Computed values

Fluorine hopping between interstitial positions in bulk 2H-MoS2 (1- charge state) was studied in HSE06 hybrid DFT (remark: r2SCAN's barrier changed by -0.11 eV from the smaller supercell to the larger, so it may not be converged in the cell's size; this method missed its lab check), where its diffusion barrier in the (0 0 1) plane equals 1.10 eV.
Within RPA+ on r2SCAN's orbitals, migration of the In_Hf–Va_Hf pair in polar orthorhombic HfO2 (5- charge state) (remark: The guest and the vacancy have formal charges of one sign, so they may repel, and be kept together only by the definition; The r2SCAN search in 96 sites also met a path whose top is at only about 2.2 eV; this method missed its lab check) is found to have a diffusion barrier in the (0 1 0) plane of 2.84 eV.
Carbon hopping between interstitial positions in α-quartz GeO2 (4+ charge state) was studied in r2SCAN meta-GGA (remark: r2SCAN's barrier changed by +0.40 eV from the smaller supercell to the larger, so it may not be converged in the cell's size; In r2SCAN a form with the displaced host atom further from the guest, or the host further rearranged, lies up to 0.3 eV below the lowest compact form; this method missed its lab check), where its barrier to long-range migration in 3D equals 1.51 eV.
Within r2SCAN on a learned potential's paths, germanium vacancy diffusion in C54 Ge2Ti (path: the easiest) is found to have an E_m of 0.22 eV.
Sulfur hopping between interstitial positions in 4H-CSi (P6_3mc) (2+ charge state, unpaired electrons: 2) was studied in HSE06 hybrid DFT (remark: The search reached its limit of time before it had tried every likely hop, so a lower path is likelier than usual; In r2SCAN, with 0 unpaired electrons, a form that isn't compact lies up to 1.0 eV below the one that the barrier counts from; In r2SCAN, in the spin of this record, a form with the displaced host atom further from the guest, or the host further rearranged, lies up to 0.4 eV below the lowest compact form; If the spin changes on the way, to 0 unpaired electrons, the barrier in r2SCAN could be as low as 2.37 eV; If the spin changes on the way, to 0 unpaired electrons, the barrier in HSE06 could be as low as 2.30 eV), where its migration energy in the (0 0 1) plane equals 2.81 eV.
Hf migration by the vacancy mechanism in Al2O3 (corundum, on Al's site, paired with a vacancy of Al, charge -2) was studied in RPA+ on r2SCAN's orbitals (remark: this method missed its lab check), where its diffusion barrier in the (0 0 1) plane equals 2.61 eV.
Barium hopping between interstitial positions in scheelite-type BaMoO4 (I4_1/a) (ion charge: 2, path: the easiest) was studied in r2SCAN on a learned potential's paths, where its E_m equals 0.12 eV.
Arsenic hopping between interstitial positions in bixbyite O3Y2 (1- charge state) was studied in RPA+ on r2SCAN's orbitals (remark: this method missed its lab check), where its barrier to long-range migration in 3D equals 1.17 eV.
Within HSE06 hybrid DFT, molybdenum hopping between interstitial positions in wurtzite BeO (P6_3mc) (2+ charge state, unpaired electrons: 2) is found to have a migration energy in the (0 0 1) plane of 1.73 eV.
Within HSE06 on a learned potential's paths, cadmium hopping between interstitial positions in cubic Cd4Se3Te (P-43m) (ion charge: 2, path: the easiest) is found to have an E_m of 0.42 eV.
Selenium hopping between interstitial positions in cubic Se3TeZn4 (P-43m) (path: the easiest) was studied in HSE06 on a learned potential's paths, where its E_m equals 0.75 eV.
In migration by the vacancy mechanism in In2O3 (bixbyite, charge -3) was studied in RPA+ on HSE06's orbitals (remark: not checked against measurements), where its 1NN hop barrier (d = 3.36 Å) equals 2.29 eV.